First-principles data

| formula | symmetry | functional | remark | formation energy referenced to the I41/a phases of CaMoO4 and ZnMoO4 [meV atom⁻¹] |
|---|---|---|---|---|
| CaZnMo2O8 | I-4 | LDA | doubtful: it includes the strain energy of another functional's geometry | 26.95 |